Calculated properties

[binary-encounter-Bethe (BEB) theory on Hartree-Fock orbitals with an ωB97M-V threshold] gaseous GaMe(SiMe3), name: methyl(trimethylsilyl)gallium (remark: not checked against measurements): Maxwellian electron-impact ionization rate coefficient at T_e = 2 eV = 1.3e-15 m³/s, Maxwellian electron-impact ionization rate coefficient at T_e = 3 eV = 6.6e-15 m³/s, Maxwellian electron-impact ionization rate coefficient at T_e = 5 eV = 3.2e-14 m³/s, Maxwellian electron-impact ionization rate coefficient at T_e = 10 eV = 1.4e-13 m³/s
[binary-encounter-Bethe (BEB) theory on Hartree-Fock orbitals with an ωB97M-V threshold] gaseous TaCl5(OH2), name: aquapentachlorotantalum (remark: not checked against measurements; Hartree-Fock's electronic state may differ from DFT's): Maxwellian electron-impact ionization rate coefficient at T_e = 2 eV = 2.7e-16 m³/s, Maxwellian electron-impact ionization rate coefficient at T_e = 3 eV = 2.9e-15 m³/s, Maxwellian electron-impact ionization rate coefficient at T_e = 5 eV = 2.3e-14 m³/s, Maxwellian electron-impact ionization rate coefficient at T_e = 10 eV = 1.3e-13 m³/s